PBEsol gives rhombohedral Ni3CoRhNb (R3m, No. 160) (remark: not the ground state) an excess enthalpy over a mechanical mixture of F-43m NbRhNi4 and F-43m NbRhCo4 of 23.06 meV/atom, a Poisson's ratio (Voigt–Reuss–Hill average) of 0.284, a speed of sound (longitudinal, polycrystalline) of 6.330 km s⁻¹, a transverse elastic wave velocity in the polycrystal of 3.478 km s⁻¹ and a Debye temperature Θ_D from the average sound velocity of 506.3 K.